First-principles data

[r²SCAN] Au4In7Bi in P-43m, Sn substituting for Bi, 1 in 4: lattice constant a = 6.630 angstrom, average bond length at the dopant site (10 nearest neighbors) = 3.123 angstrom, ΔV_atom/V_atom = -0.749 %